Calculated properties

Q: What does HSE06 give for a C dangling bond (backed by three Si, a C adatom over a second-layer C) near the interface of SiO2 on the polar faces of 4H-SiC (model 2) (0.4 Å into the amorphous SiO2 from interface 1, the Si face, (0001), of 4H-SiC against SiO2) (remark: one site in one model; shallow levels aren't counted)?
A: The lowest-formation-energy charge state with the Fermi level at the valence band edge of 4H-SiC is 1 e and the defect charge state with the Fermi level at the conduction band edge of 4H-SiC is 0.00 e.